First-principles data

[r2SCAN+U] CaFeSn2O6 [P42/nmc]: other spins edge below the valence band top = 0.51 eV, other spins edge above the conduction band bottom = 0.13 eV
[r2SCAN] Ca4CuP3 [P63/mmc, hexagonal]: calculated band gap = 0.87 eV